Calculated properties

Crystal & Space group & Method & Result \\
\hline
Ti4IrZn & P4/mmm & r2SCAN & field gradient Vzz (Zn) -1.71 ×10²¹ V/m²; field gradient's asymmetry (Zn) 0.00; quadrupole coupling size (Zn) 5.05 MHz; highest NQR line (Zn) 1.51 MHz \\
Ca3Au2Zn2P4 & P-3m1 & r2SCAN & bulk modulus 76 GPa \\
BaCa3Se4 & P63/mmc & r2SCAN+rVV10 & hole mass (in the ab plane) 1.1 m_e; hole mass (along c) 0.27 m_e \\
VPtGa & P21/m & r2SCAN & energy of formation -0.57 eV per atom \\